DFT results

| Formula | Space group | Case | Method | Remark | ΔEf [eV] |
|---|---|---|---|---|---|
| Al12CoFe | No. 38 | Vac(Al)^{0} defect (next to 10 Al and 1 Co), 28-atom cell, from the pure elements | PBEsol | - | 0.1 |
| Sn3InLa12 | No. 123 | O(i)^{0} defect, 32-atom cell, from the pure elements | PBEsol | - | -4.0 |
| GaIn6P4As3 | No. 8 | Li(i)^{0} defect, 28-atom cell, from the pure elements | SG4 | doubtful: it includes the strain energy of another functional's geometry | -0.2 |
| Ni4La2GeP3 | No. 99 | P(Ni)^{0} defect (next to 2 Ge and 2 P), 30-atom cell, from the pure elements | r2SCAN | - | 1.9 |